First-principles data

1. Cs2CdCr4O14·2H2O [P-1, No. 2]: r2SCAN stiffness coefficient c44 8.7 GPa, stiffness coefficient c55 11.2 GPa, stiffness coefficient c66 6.8 GPa, stiffness coefficient c14 0.3 GPa, stiffness coefficient c15 1.7 GPa, stiffness coefficient c16 -3.0 GPa
2. Pd2Zn3In [P6/mmm, No. 191]: r2SCAN atomic volume 16 A^3/atom
3. thallium lead iodide [Cmcm, No. 63]: r2SCAN+rVV10 B0 22 GPa
4. SrZn2Ga2 [I4/mmm, No. 139]: r2SCAN (remark: metallic, and in good metals electrons carry most of the heat) B/G 1.48, longitudinal wave velocity 4.42 km s⁻¹, shear-wave speed cs 2.63 km s⁻¹, average sound velocity 2.91 km s⁻¹, characteristic Debye temperature Θ 319 K, theoretical minimum κL 0.73 W/(m K)
5. titanium diphosphide [P4/nmm, No. 129]: r2SCAN real dielectric function ε1(633 nm) 15, imaginary part of the dielectric constant at a wavelength of 633 nm 27
6. La2Ni15In2 [R-3m]: r2SCAN magnetic moment on the lanthanum atom -0.07 Bohr magnetons
7. TcBr3 [Pmmn]: r2SCAN+rVV10 separation of the two highest valence bands in the VBM spin channel 0.00 eV
8. K5CoO2Te [P4/mmm]: r2SCAN+rVV10 net magnetization 0.0 μ_B/atom
9. NaSb(PO4)2 [C2/m, No. 12]: HSE06 theoretical energy band gap 4.5 eV
10. hexalithium uranate [R-3m, No. 166]: r2SCAN effective hole mass parallel to the ab plane 4.2 mₑ, c-axis hole effective mass 2.2 mₑ
11. Zn2GeAs4 [Pnma, No. 62]: r2SCAN theoretical energy band gap 0.6 eV
12. Y4ZnGa3 [Imm2]: r2SCAN stiffness coefficient c44 49.9 GPa, stiffness coefficient c55 41.0 GPa, stiffness coefficient c66 71.2 GPa